Simulation summary

Nb2Sn5 [C2/m], (010) surface / r²SCAN+rVV10 / specific surface energy: 0.53 J/m^2
BaLaRh2Si2 (001) surface [P4mm] / r²SCAN+rVV10 / specific surface energy: 0.41 J/m^2
La3PtGe2 (001) surface [Pnma] / r²SCAN / specific surface energy: 0.99 J/m^2
CsCl-type RuSi [Pm-3m], (100) surface / r²SCAN / specific surface energy: 1.89 J/m^2
MoSi2-type Hf2Cu (110) surface [I4/mmm] / r²SCAN+rVV10 / specific surface energy: 2.32 J/m^2
Ba3PtN [P21/c], (10-2) surface / r²SCAN+rVV10 / specific surface energy: 0.42 J/m^2
CsIr2As2 (001) surface [I4/mmm] / r²SCAN+rVV10 / specific surface energy: 0.48 J/m^2
chalcopyrite BeSiN2 (110) surface / r²SCAN / specific surface energy: 2.72 J/m^2
AuVS2 (11-20) surface [P-6m2] / GGA-PBE / specific surface energy: 0.97 J/m^2
Ba3PdO (01-15) surface [R-3c] / r²SCAN+rVV10 / specific surface energy: 0.50 J/m^2
K2CoIrS4 (10-2) surface [P2/m], spin-restricted / r²SCAN+rVV10 / specific surface energy: 0.77 J/m^2
Na3RhF6 [P21/c], (10-1) surface, another cut / r²SCAN+rVV10 (remark: perhaps lowered by a distortion) / specific surface energy: 0.98 J/m^2
LaThRu4 (0001) surface [P-3m1] / GGA-PBE / specific surface energy: 1.30 J/m^2
La2Rh3Ga (10-14) surface [R-3m] / r²SCAN+rVV10 / specific surface energy: 1.59 J/m^2
KSiN2H (010) surface [Pca2_1] / r²SCAN+rVV10 / specific surface energy: 0.27 J/m^2
CsIrSn (001) surface [P4/nmm] / GGA-PBE / specific surface energy: 0.02 J/m^2